With r2SCAN+rVV10, we obtain for C14H6Ag2N2NiO10 (P-1, #2) an O 2p orbital occupancy per atom of 4.7, a DOS-weighted average of E − E_VBM over occupied O 2p states of -4.25 eV, a N 2p orbital occupancy per atom of 2.3, a DOS-weighted average of E − E_VBM over occupied N 2p states of -7.34 eV, a H 1s orbital occupancy per atom of 0.6 and a DOS-weighted average of E − E_VBM over occupied H 1s states of -6.43 eV.
With r2SCAN meta-GGA, we obtain for MnAu4Zn7 (P-1) a density of states at the Fermi energy including spin-orbit interaction of 0.27 per eV per atom.
Calculations on CaCu5-type ThFe5 with r2SCAN meta-GGA yield a lightness in the CIE L*a*b* color space of 81, an a* of -2, a CIE b* of 4 and a CIELAB chroma of 4.
With r2SCAN+U+rVV10, we obtain for Li2Fe2Cl7 (C2/m, #12) an E_above_hull of 139 meV/atom and a calculated density of 1.92 g/cm^3.